First-principles data

## Ga vacancy with added H near the interface of amorphous SiO2 on amorphous InGaZnO4 (model 2), depth in a-InGaZnO4 = 2.4 Å, relative to interface 1
HISS results
remark: one site in one model; the defect moves or rebonds away from this site; includes a wider rearrangement of the stack; the same calculation in HSE06 missed its lab check
transition level above valence band of amorphous InGaZnO4 (+2/0): 2.05 eV
transition level above valence band of amorphous InGaZnO4 (0/-2): 2.34 eV